## InBAlN3 (space group P2_1, No. 4)
PBEsol results
volume: 9.9 Å³/atom

## Y3ScCu4 (space group Im-3m, No. 229)
PBEsol results
volume: 19.2 Å³/atom